Calculated properties

InP (space group #216), periodically ordered alloy containing 1 Sn_In per 8 In lattice sites, electrically neutral F-43m cell of In7SnP8, shear loading along [11-2] on (111), fully relaxed apart from the imposed shear
functional: DFT-r2SCAN
separation of the indium–phosphorus neighbours most extended by the load when sheared to 0% strain: 2.569 Å
separation of the indium–phosphorus neighbours most extended by the load when sheared to 1.4% strain: 2.565 Å
separation of the indium–phosphorus neighbours most extended by the load when sheared to 3.5% strain: 2.558 Å
separation of the indium–phosphorus neighbours most extended by the load when sheared to 7% strain: 2.549 Å
separation of the indium–phosphorus neighbours most extended by the load when sheared to 10.5% strain: 2.540 Å
separation of the indium–phosphorus neighbours most extended by the load when sheared to 14% strain: 2.538 Å